Calculations on Ti2ON2 (P1) with HSE06 yield a minimum direct CB1–CB2 splitting near the CBM (HSE06, up to 5 eV) of 0.72 eV.